Simulation summary

Ru8Zr (I4/mmm) by r²SCAN -> density of electronic states g(E) within roughly 0.2 eV on either side of the Fermi level 1.082 states/eV per atom
CuSnU (P63/mmc), ε_biax = +3% in the (0001) plane, all other strains zero by r²SCAN -> density of electronic states g(E) within roughly 0.2 eV on either side of the Fermi level 0.851 states/eV per atom, spin polarization P close to the Fermi level 31.08 %, highest spin moment of any atom 2.552 μB, strain-induced change in total energy 24.17 meV per atom, mean in-plane stress σ∥ (positive = tensile) 5.964 GPa
Zr2Co2Sn (P4/mbm), -1.5% uniaxial strain along [001] by GGA-PBEsol -> density of electronic states g(E) within roughly 0.2 eV on either side of the Fermi level 0.747 states/eV per atom, strain-induced change in total energy 1.292 meV per atom, uniaxial stress (tension positive) -1.938 GPa
Cu2NiSn (P4/mmm) by r2SCAN+rVV10 -> density of electronic states g(E) within roughly 0.2 eV on either side of the Fermi level 0.413 states/eV per atom, Fermi velocity averaged over the Fermi surface 7.497 10⁵ m/s